Q: What does r2SCAN+rVV10 give for HoMnPS (P4/nmm)?
A: The volume is 19.9 Å³ per atom.

Q: What does r2SCAN+rVV10 give for YMg3AsP2 (P3m1)?
A: The volume is 20.8 Å³ per atom.